Calculated properties

crystal; symmetry; case; method; remark; classical electron capture barrier at charge -2 from the configuration coordinate diagram [eV]
monoclinic HfO2; P21/c; Va_Hf, net spin 0 μB at charge -2 and 1 μB at charge -3, in a metastable form at charge -3; DD-r²SCAN; "one charge is never the lowest (negative U); a lower electronic state was found; the carrier changes its orbital on the way; one vibration describes it poorly; from an extrapolated curve; such barriers missed their lab check, and real ones can be far lower"; 0.06